HLE17 gives vanadium disulfide (space group P4₂/mnm, #136) an electronic DOS in a window of about ±0.2 eV centered on the Fermi energy of 0.910 states/eV per atom.

r²SCAN predicts that Al₄TaC₅ (space group I4/m, #87) has an electronic DOS in a window of about ±0.2 eV centered on the Fermi energy of 0.468 states/eV per atom.

rev-vdW-DF2 predicts that CaPdSn₂ (space group Cmcm, #63) has an electronic DOS in a window of about ±0.2 eV centered on the Fermi energy of 0.421 states/eV per atom.

MGGAC predicts that Ca2Sn4BiSb3 (space group Pm) has an electronic DOS in a window of about ±0.2 eV centered on the Fermi energy of 0.328 states/eV per atom.

SCAN gives PtTe (space group P63/mmc) (on the lattice of MgTe) an electronic DOS in a window of about ±0.2 eV centered on the Fermi energy of 0.671 states/eV per atom and a mean Fermi speed of 5.711 10⁵ m/s.

v2-sregTM predicts that Ti₂CrIr₂CuGa₂ (space group P-4m2, #115) has an electronic DOS in a window of about ±0.2 eV centered on the Fermi energy of 0.494 states/eV per atom, a spin polarization near the Fermi level of -34.94 % and a maximum spin magnetic moment on a single atom of 1.641 Bohr magnetons.

GGA-PBEsol gives palladium(II) sulfide (space group P6₃/mmc, #194) (-1% equibiaxial strain in (0001)) an electronic DOS in a window of about ±0.2 eV centered on the Fermi energy of 0.491 states/eV per atom, a total energy per atom referenced to zero strain of 1.620 meV/atom and a mean in-plane normal stress in the tension-positive convention of -1.621 GPa.

r²SCAN gives HgAl₈ (space group I4/mmm, #139) (remark: doubtful) an electronic DOS in a window of about ±0.2 eV centered on the Fermi energy of 0.297 states/eV per atom.

r2SCAN+SOC predicts that iridium monosilicide (space group P2₁/c, #14) (+2.4% equibiaxial strain in (001)) has an electronic DOS in a window of about ±0.2 eV centered on the Fermi energy of 0.080 states/eV per atom.

GGA-PBEsol gives VFe₂Al (space group P4/mmm, #123) an electronic DOS in a window of about ±0.2 eV centered on the Fermi energy of 0.461 states/eV per atom and a mean Fermi speed of 1.917 10⁵ m/s.

LDA predicts that Pb₇Si (space group P-4m2, #115) (remark: doubtful) has an electronic DOS in a window of about ±0.2 eV centered on the Fermi energy of 0.308 states/eV per atom.

r²SCAN gives Sc2MnGa (space group P4/mmm) an electronic DOS in a window of about ±0.2 eV centered on the Fermi energy of 0.790 states/eV per atom, a mean Fermi speed of 3.245 10⁵ m/s, a spin polarization near the Fermi level of -36.71 %, a Voigt–Reuss–Hill shear modulus of 43.56 GPa, an E_Hill of 109.2 GPa and an elastic tensor component C11 of 105.1 GPa.

revTPSS gives titanium monophosphide (space group I4₁md, #109) an electronic DOS in a window of about ±0.2 eV centered on the Fermi energy of 0.891 states/eV per atom, a mean Fermi speed of 1.941 10⁵ m/s, a spin polarization near the Fermi level of -8.48 % and a maximum spin magnetic moment on a single atom of 0.305 Bohr magnetons.

LDA gives InPd₄NiSn₂ (space group Amm2, #38) an electronic DOS in a window of about ±0.2 eV centered on the Fermi energy of 0.507 states/eV per atom.

WC gives ScAu6Bi (space group P4/mmm) an electronic DOS in a window of about ±0.2 eV centered on the Fermi energy of 0.461 states/eV per atom.

r²SCAN predicts that Ba₂HfMoO₆ (space group Fm-3m, #225) (remark: doubtful: a missing or small moment may come from starting with too little spin, or none) has an electronic DOS in a window of about ±0.2 eV centered on the Fermi energy of 0.471 states/eV per atom.

PBEsol+D3 predicts that Cu₂Al₃ (space group P-3m1, #164) ((10-10) in-plane biaxial strain of +1.6%, no out-of-plane cell relaxation) has an electronic DOS in a window of about ±0.2 eV centered on the Fermi energy of 0.283 states/eV per atom.

GGA-PBEsol gives CrNi₃Al₂ (space group Cmmm, #65) (at the lattice parameters of CrRu₃Al₂) an electronic DOS in a window of about ±0.2 eV centered on the Fermi energy of 0.640 states/eV per atom, a spin polarization near the Fermi level of 11.43 %, a maximum spin magnetic moment on a single atom of 2.783 Bohr magnetons, a magnetocrystalline anisotropy energy E_MCA (positive favors an easy axis) of 0.003 meV/atom, a magnetocrystalline anisotropy energy density (positive for an easy axis) of 0.037 MJ/m³ and an orbital contribution to the magnetic moment of the most magnetic element of -0.003 Bohr magnetons.

GGA-PBEsol gives Pt₅Au₃ (space group R-3m, #166) (at the lattice parameters of Pt₅Pd₃) (remark: doubtful) an electronic DOS in a window of about ±0.2 eV centered on the Fermi energy of 0.762 states/eV per atom.

GGA-PBEsol predicts that strontium copper tungstate (space group I4/m, #87) has an electronic DOS in a window of about ±0.2 eV centered on the Fermi energy of 0.303 states/eV per atom.

HSE gives ZrPdCuIn (space group F-43m, #216) an electronic DOS in a window of about ±0.2 eV centered on the Fermi energy of 0.264 states/eV per atom and a mean Fermi speed of 5.963 10⁵ m/s.

AM05 predicts that Nb2Mo5 (space group R-3m) has an electronic DOS in a window of about ±0.2 eV centered on the Fermi energy of 0.496 states/eV per atom.

GGA-PBEsol predicts that Sn₄CdS₄Te (space group I4/m, #87) has an electronic DOS in a window of about ±0.2 eV centered on the Fermi energy of 0.065 states/eV per atom.

rev-vdW-DF2 predicts that 1T-molybdenum diselenide has an electronic DOS in a window of about ±0.2 eV centered on the Fermi energy of 0.406 states/eV per atom and a mean Fermi speed of 3.691 10⁵ m/s.